Q: What does rev-vdW-DF2 give for the reaction PH* → H* + P* on Ni/Si-terminated NiSi(111) (remark: not checked against measurements)?
A: The ΔrE for separately adsorbed species is -0.83 eV.

Task: estimate the hybrid DFT (HSE06) result for an O vacancy near the interface of SiO2 on both polar faces of 4H-SiC (in a-SiO2 3.1 Å from interface 1, the Si-face 4H-SiC(0001)/a-SiO2 interface, site bound to 2 Si) (remark: one site in one model; this method missed its lab check).
Answer: Fermi-contact term A_iso for Si-29, atom of highest spin density, q = +1 -1186.4 MHz

Q: What does r2SCAN-D4/SMD//B3LYP-D4 give for the aqueous cleavage of the Si-H bond of Si(OH)-H on an edge of a ten-atom cage cut from silicon and capped with H, as on a (100) face (a cluster model of silicon) by water (3 further explicit waters, in pure water, associative path) (remark: this method missed its lab check; in ωB97M-V/SMD it lies below a neighboring minimum, so is no barrier from that side)?
A: The Gibbs free energy of the first transition state (Si-O bond formation and 2 H transfers) relative to the separated reactants at 25 °C is 69.0 kJ mol⁻¹.

Q: What does DFT (r2SCAN) give for the fcc Ir Σ3 [1-10] ATGB with (22-1)/(001) planes?
A: The closest Ir-Ir approach is 2.59 angstrom.